{"formula": "TiFe₃Rh₄", "sg": "P4/mmm", "xc": "r2SCAN meta-GGA", "titanium electric field gradient (Vzz) [×10²¹ V/m²]": -0.07, "(Vxx − Vyy)/Vzz at the Ti site": 0.00, "magnitude of e²qQ/h at the Ti site [MHz]": 0.408, "highest Ti NQR frequency [MHz]": 0.088, "rhodium electric field gradient (Vzz) [×10²¹ V/m²]": -3.60, "(Vxx − Vyy)/Vzz at the Rh site": 0.15}
{"formula": "DyCu₂Ge₂", "sg": "I4/mmm", "xc": "r2SCAN meta-GGA", "copper electric field gradient (Vzz) [×10²¹ V/m²]": -0.89, "(Vxx − Vyy)/Vzz at the Cu site": 0.00, "magnitude of e²qQ/h at the Cu site [MHz]": 4.73, "highest Cu NQR frequency [MHz]": 2.36, "germanium electric field gradient (Vzz) [×10²¹ V/m²]": 5.61, "(Vxx − Vyy)/Vzz at the Ge site": 0.00}